First-principles data

RhAu (P4/mmm)
functional: LDA (VWN)
remark: doubtful: it includes the strain energy of another functional's geometry
mixing enthalpy (reference states: Au and Rh, both in space group Fm-3m): 249.0 meV atom⁻¹